Formula, Space group, System, Theory, Defect formation energy [eV]
ordered Cd0.75Zn0.25S, #156, "neutral Cd antisite on the Zn site, 32-atom cell, μi = μi(pure element)", DFT-PBEsol, 0.18